Computed values

compound	symmetry	system	method	remark	result
Ca$_3$Al$_2$Si$_2$	Immm	-	HSE06	-	density of states within about 0.2 eV of the Fermi level 0.219 states/eV per atom
Ca$_2$RuGa$_3$	P6$_3$/mmc	(10$\bar{1}$0) facet, t$_{film}$ = 4.7 Å	PBEsol	-	density of states within about 0.2 eV of the Fermi level 0.756 states/eV per atom
Sc$_4$Pd$_2$Al	R$\bar{3}$m	-	HSE06	-	density of states within about 0.2 eV of the Fermi level 0.571 states/eV per atom
SrPd$_2$Al	Pmmn	-	LDA	-	density of states within about 0.2 eV of the Fermi level 0.342 states/eV per atom
Ti6MnP2	P-62m	-	HSE06	-	density of states within about 0.2 eV of the Fermi level 0.794 states/eV per atom
3R-calcium digermanide	-	-	LDA	-	density of states within about 0.2 eV of the Fermi level 0.199 states/eV per atom; mean Fermi velocity 4.595 10⁵ m/s
Co$_2$Pt$_2$NiAl	-	slab cut parallel to the (010) plane, slab thickness of about 7 Å, indexed in the ordered cell, Al atoms nearest the surface replaced with Fe	r2SCAN	-	density of states within about 0.2 eV of the Fermi level 0.724 states/eV per atom; spin polarisation near the Fermi level -56.88 %; largest spin moment on one atom 3.282 μB
FePd$_5$	-	slab cut parallel to the (010) plane, thickness ~11 Å, Pt replacing the outermost Pd atoms	WC	doubtful	density of states within about 0.2 eV of the Fermi level 0.946 states/eV per atom
Ba8La	I4/mmm	(100) surface, 6.3 Å film	HSE06	-	density of states within about 0.2 eV of the Fermi level 1.718 states/eV per atom
Co$_2$CuSn$_4$	R$\bar{3}$m	(0001) facet, t$_{film}$ = 8.7 Å	HSE06	-	density of states within about 0.2 eV of the Fermi level 0.396 states/eV per atom
LaRhPdIn$_2$	P4/nmm	(100) facet, t$_{film}$ = 4.5 Å	vdW-DF3-opt1	-	density of states within about 0.2 eV of the Fermi level 0.576 states/eV per atom
Ta$_6$W$_5$Al	Immm	(001) facet, t$_{film}$ = 20.5 Å	HSE06	-	density of states within about 0.2 eV of the Fermi level 0.562 states/eV per atom
Sc2Cu2Bi	P4/mbm	(101) surface, 6.7 Å film	LDA	-	density of states within about 0.2 eV of the Fermi level 0.698 states/eV per atom
Mg$_4$Pd$_5$Au	P4/mmm	(101) facet, t$_{film}$ = 12.6 Å	HSE06	-	density of states within about 0.2 eV of the Fermi level 0.252 states/eV per atom
Cr3Fe	R-3m	(0001) surface, 4.0 Å film	r2SCAN	doubtful	density of states within about 0.2 eV of the Fermi level 0.551 states/eV per atom; spin polarisation near the Fermi level -19.70 %; largest spin moment on one atom 3.549 μB
Ir2Pt	P-3m1	(0001) surface, 6.7 Å film	HISS	-	density of states within about 0.2 eV of the Fermi level 0.949 states/eV per atom